Measurements on Zr2S3 (cubic) find a density of 4.29 g/cm³ (theoretical density). According to r2SCAN+rVV10, Zr2S3 (P63/mmc) has a density of 4.38 g/cm³, a cohesive energy of 6.00 eV/atom and a states at Fermi level of 0.182 per eV per atom.
At the r2SCAN level, BaRuRhSb2 (P4/nmm) shows a density of 7.78 g/cm³, an energy above competing phases of 55 meV/atom, a cohesive energy of 4.42 eV/atom and a states at Fermi level of 0.56 per eV per atom.
At the r2SCAN level, technetium trioxide (P6/mmm) shows a density of 4.24 g/cm³, an energy above competing phases of 65 meV/atom, a cohesive energy of 5.09 eV/atom and a states at Fermi level of 0.49 per eV per atom.
At the r2SCAN level, Co3P (Cmcm) shows a density of 8.27 g/cm³, an energy above competing phases of 322 meV/atom, a cohesive energy of 4.41 eV/atom and a states at Fermi level of 0.60 per eV per atom.